According to PET-OMAD-S (machine-learned potential), orthorhombic ordered Sn0.25Ge0.125Si0.625 (Pmm2) has a bulk modulus of 69 GPa. According to PBEsol+SOC, ThPt2Ge2 (I4/mmm) has a computed band gap of 0.0 eV. At the B3LYP level, tetragonal ordered Ge0.25Si0.75 (P-4m2) (-3% biaxial strain in the (100) plane) shows a computed smallest direct gap of 1.380 eV. At the PET-OMAD-S+D3(BJ) (machine-learned potential) level, orthorhombic BaPbSn2O6 (barium lead tin oxide) (Amm2) (+1% biaxial strain in the (001) plane) shows a lowest optical phonon at the zone centre (negative if imaginary) of -44.82 cm⁻¹. According to vdW-DF-cx, hexagonal TiReTe4 (titanium rhenium telluride) (P-6m2) has a computed band gap of 0.0 eV. According to PET-MAD-S 1.6+D3(BJ) (machine-learned potential), orthorhombic Al3PAsSb (Imm2) (remark: without LO-TO splitting) has a highest zone-center phonon frequency of 408 cm-1. According to DFT-r2SCAN, orthorhombic Ta3VO10 (tantalum vanadium oxide) (Amm2) (+1.5% shear strain between [001] and [100]) (remark: doubtful) has a hole mass (harmonic mean over directions) of 4.198 m_e. At the DFT-PBE level, monoclinic HfSnC2 (hafnium tin carbide) (Cm) (+3% shear strain between [010] and [001]) shows an energy relative to the unstrained cell of 3.138 meV/atom and a shear stress of 2.065 GPa.